Calculations on the V_In^× defect in Rh2PtIn (I4/mmm, No. 139) (32-atom cell) with PBEsol yield an average DOS within approximately ±0.4 eV of the Fermi level of 1.132 states/eV per atom. With r²SCAN+D3(BJ)-ATM, we obtain for the (010) face of LaAsS (Pnma, No. 62) (7.9 Å film) an ionization energy of 4.40 eV. Calculations on ScCuGe (P-62m, No. 189) with HSE06 yield an average DOS within approximately ±0.2 eV of the Fermi level of 0.109 states/eV per atom. With SevenNet-l3i5 (machine-learned potential), we obtain for H3InNF3 (Aem2) an average volume per atom of 11.8 A^3/atom.